crystal; symmetry; system; theory; charge-state transition level (-/+) referenced to the VBM [eV]; charge-state transition level (-/+) under the CBM [eV]
wurtzite AlSb; P63mc; Te on Sb's site; r²SCAN+rVV10 with HSE06 band edges; 1.50; 0.14